Simulation summary

Within derived from a search for surface states (r²SCAN+rVV10), CaAg2Sn2Cl8 [Pnn2, no. 34] is found to have a bulk bandgap retention at the surface with a semilocal functional of 100 %.
Within derived from a search for surface states (r²SCAN), Mg3Be8Al6Ge2N16 [C2/m] is found to have a bulk bandgap retention at the surface with a semilocal functional of 99 %.
Within derived from a search for surface states (r²SCAN+rVV10), AlSb is found to have a bulk bandgap retention at the surface with a semilocal functional of 62 %.
Within derived from a search for surface states (r²SCAN), ordered AlAs0.75P0.25 [I-42m, no. 121] (remark: may differ on a face or cut of like energy) is found to have a bulk bandgap retention at the surface with a semilocal functional of 80 %.
Within derived from a search for surface states (r²SCAN), ordered Ga0.75Al0.25N [Cmcm, no. 63] is found to have a bulk bandgap retention at the surface with a semilocal functional of 93 %.
monoclinic Ga2Se3 was studied in derived from a search for surface states (r²SCAN), where its bulk bandgap retention at the surface with a semilocal functional equals 100 %.
Within derived from a search for surface states (r²SCAN), Ag2Al6AsP3S4 [Pm, no. 6] is found to have a bulk bandgap retention at the surface with a semilocal functional of 98 %.
α-ZnP2 was studied in derived from a search for surface states (r²SCAN), where its bulk bandgap retention at the surface with a semilocal functional equals 100 %.
Mg7AlSbTe7 [Pmm2] was studied in derived from a search for surface states (r²SCAN+rVV10) (remark: may differ on a face or cut of like energy), where its bulk bandgap retention at the surface with a semilocal functional equals 94 %.
CdBeTe2 [Pmc21, no. 26] was studied in derived from a search for surface states (r²SCAN+rVV10) (remark: may differ on a face or cut of like energy), where its bulk bandgap retention at the surface with a semilocal functional equals 100 %.
Within derived from a search for surface states (r²SCAN), CaScAl3O7 [P21/c, no. 14] is found to have a bulk bandgap retention at the surface with a semilocal functional of 89 %.
Within derived from a search for surface states (r²SCAN), TlInS2 [C2/c] is found to have a bulk bandgap retention at the surface with a semilocal functional of 100 %.